MnRh4Al5 in P4/mmm by r2SCAN meta-GGA → elastic constant C11 318 GPa, elastic constant C12 97.2 GPa, elastic constant C13 129 GPa, elastic constant C33 240 GPa, elastic constant C44 125 GPa, elastic constant C66 116 GPa
Hf5ScN5 in C2/m, No. 12 by r2SCAN meta-GGA → elastic constant C44 148 GPa, elastic constant C55 157 GPa, elastic constant C66 136 GPa, elastic constant C15 0.0 GPa, elastic constant C25 3.3 GPa, elastic constant C35 1.3 GPa
CoTmC2 in Amm2, No. 38 by r2SCAN meta-GGA → elastic constant C11 242 GPa, elastic constant C12 80.9 GPa, elastic constant C13 100 GPa, elastic constant C22 442 GPa, elastic constant C23 196 GPa, elastic constant C33 364 GPa
NiAsF in P21, No. 4 by r2SCAN meta-GGA → elastic constant C11 152 GPa, elastic constant C12 80.4 GPa, elastic constant C13 64.3 GPa, elastic constant C22 122 GPa, elastic constant C23 78.7 GPa, elastic constant C33 150 GPa
MnSO4F in P-1, No. 2 by r2SCAN+U → elastic constant C44 35.3 GPa, elastic constant C55 45.4 GPa, elastic constant C66 17.1 GPa, elastic constant C14 -4.6 GPa, elastic constant C15 -21.7 GPa, elastic constant C16 19.1 GPa
Rb2In2Te6O16 in P-1, No. 2 by r2SCAN meta-GGA → elastic constant C24 0.2 GPa, elastic constant C25 -1.2 GPa, elastic constant C26 7.6 GPa, elastic constant C34 -1.0 GPa, elastic constant C35 -1.4 GPa, elastic constant C36 4.0 GPa
CoKCs2F6 in Immm, No. 71 by r2SCAN+U → elastic constant C11 66.1 GPa, elastic constant C12 34.3 GPa, elastic constant C13 21.9 GPa, elastic constant C22 65.3 GPa, elastic constant C23 21.7 GPa, elastic constant C33 77.9 GPa
NpH3 in Cmc21, No. 36 by r2SCAN meta-GGA → elastic constant C11 160 GPa, elastic constant C12 37.6 GPa, elastic constant C13 2.9 GPa, elastic constant C22 160 GPa, elastic constant C23 4.6 GPa, elastic constant C33 163 GPa
Cu7BaK3S6 in C2/m, No. 12 by r2SCAN meta-GGA → elastic constant C11 74.6 GPa, elastic constant C12 32.1 GPa, elastic constant C13 22.6 GPa, elastic constant C22 72.9 GPa, elastic constant C23 20.9 GPa, elastic constant C33 68.8 GPa
NbLiRb2S4 in P-1, No. 2 by r2SCAN+rVV10 → elastic constant C11 38.9 GPa, elastic constant C12 8.0 GPa, elastic constant C13 7.6 GPa, elastic constant C22 45.2 GPa, elastic constant C23 17.4 GPa, elastic constant C33 41.4 GPa
Sm2ZnS2O14Te2 in P-1, No. 2 by r2SCAN meta-GGA → elastic constant C44 35.9 GPa, elastic constant C55 35.4 GPa, elastic constant C66 22.2 GPa, elastic constant C14 10.2 GPa, elastic constant C15 -12.1 GPa, elastic constant C16 17.8 GPa
Pt3Rh3Zr2 in Pmmm, No. 47 by r2SCAN meta-GGA → elastic constant C11 366 GPa, elastic constant C12 176 GPa, elastic constant C13 175 GPa, elastic constant C22 365 GPa, elastic constant C23 176 GPa, elastic constant C33 361 GPa
C9H13FN6O3 in P-1, No. 2 by r2SCAN+rVV10 → elastic constant C24 6.2 GPa, elastic constant C25 0.5 GPa, elastic constant C26 7.1 GPa, elastic constant C34 20.7 GPa, elastic constant C35 -7.1 GPa, elastic constant C36 -4.3 GPa
VZn2IO7 in Pc, No. 7 by r2SCAN meta-GGA → elastic constant C11 148 GPa, elastic constant C12 72.2 GPa, elastic constant C13 53.2 GPa, elastic constant C22 110 GPa, elastic constant C23 50.7 GPa, elastic constant C33 112 GPa
YNiCu11 in C2/m by r2SCAN meta-GGA → elastic constant C11 223 GPa, elastic constant C12 103 GPa, elastic constant C13 102 GPa, elastic constant C22 198 GPa, elastic constant C23 128 GPa, elastic constant C33 197 GPa
Ni3(SeO3)3·H2O in P-1, No. 2 by r2SCAN+U → elastic constant C45 -2.3 GPa, elastic constant C46 -3.7 GPa, elastic constant C56 -2.7 GPa
Pd4Sc2GeSi in Amm2, No. 38 by r2SCAN meta-GGA → elastic constant C11 285 GPa, elastic constant C12 113 GPa, elastic constant C13 75.8 GPa, elastic constant C22 173 GPa, elastic constant C23 140 GPa, elastic constant C33 209 GPa
Mg2RhB6 in Pbam by r2SCAN meta-GGA → elastic constant C11 478 GPa, elastic constant C12 96.9 GPa, elastic constant C13 65.1 GPa, elastic constant C22 453 GPa, elastic constant C23 63.7 GPa, elastic constant C33 370 GPa
BiSiF7 in P21, No. 4 by r2SCAN meta-GGA → elastic constant C44 25.7 GPa, elastic constant C55 33.8 GPa, elastic constant C66 65.4 GPa, elastic constant C15 11.0 GPa, elastic constant C25 8.7 GPa, elastic constant C35 -6.8 GPa
Sr2AuGe2 in C2/m by r2SCAN meta-GGA → elastic constant C44 39.0 GPa, elastic constant C55 31.8 GPa, elastic constant C66 28.5 GPa, elastic constant C15 -11.6 GPa, elastic constant C25 0.6 GPa, elastic constant C35 -15.8 GPa
GdNi2P2 in I4/mmm by r2SCAN meta-GGA → elastic constant C11 279 GPa, elastic constant C12 70.5 GPa, elastic constant C13 105 GPa, elastic constant C33 246 GPa, elastic constant C44 115 GPa, elastic constant C66 66.5 GPa
BaPd2Ga5 in Immm by r2SCAN meta-GGA → elastic constant C11 118 GPa, elastic constant C12 55.3 GPa, elastic constant C13 30.6 GPa, elastic constant C22 130 GPa, elastic constant C23 44.1 GPa, elastic constant C33 108 GPa
Zn5FeSc6 in Immm, No. 71 by r2SCAN meta-GGA → elastic constant C44 67.4 GPa, elastic constant C55 28.9 GPa, elastic constant C66 68.2 GPa
Ir2Ru3Nb3 in Pmmm, No. 47 by r2SCAN meta-GGA → elastic constant C44 166 GPa, elastic constant C55 70.1 GPa, elastic constant C66 147 GPa
Al3Ti4Y2N3 in C2/c, No. 15 by r2SCAN meta-GGA → elastic constant C11 293 GPa, elastic constant C12 65.3 GPa, elastic constant C13 64.6 GPa, elastic constant C22 292 GPa, elastic constant C23 65.4 GPa, elastic constant C33 279 GPa
C9H11CdClN6O in P-1 by r2SCAN+rVV10 → elastic constant C44 7.3 GPa, elastic constant C55 10.2 GPa, elastic constant C66 5.2 GPa, elastic constant C14 3.2 GPa, elastic constant C15 3.3 GPa, elastic constant C16 3.3 GPa
AlMgSc3 in Cmcm, No. 63 by r2SCAN meta-GGA → elastic constant C44 76.1 GPa, elastic constant C55 27.1 GPa, elastic constant C66 75.7 GPa
SnY6Sb2Te3 in C2/m, No. 12 by r2SCAN+rVV10 → elastic constant C46 -9.7 GPa
BiNi2FeO6 in R3 by r2SCAN+U → elastic constant C15 -6.4 GPa
α-CsHF2 in I4/mcm, No. 140 by r2SCAN meta-GGA → elastic constant C11 29.9 GPa, elastic constant C12 20.9 GPa, elastic constant C13 15.8 GPa, elastic constant C33 43.3 GPa, elastic constant C44 6.0 GPa, elastic constant C66 12.1 GPa
Zn4Pt2Ba3 in C2/m, No. 12 by r2SCAN meta-GGA → elastic constant C46 3.2 GPa
AgHfSc in Cmcm, No. 63 by r2SCAN meta-GGA → elastic constant C44 19.8 GPa, elastic constant C55 39.5 GPa, elastic constant C66 47.1 GPa